We ran DFT-LDA on a sheet of Bi2O2ClBr (+1% biaxial strain in its plane) (remark: doubtful) and found that its ionization potential (IP) is 7.66 eV.
When a two-dimensional crystal of Se₂SnZn (+3.6% in-plane biaxial strain) is calculated with DFT-LDA (remark: doubtful), the ionization potential (IP) is 5.75 eV.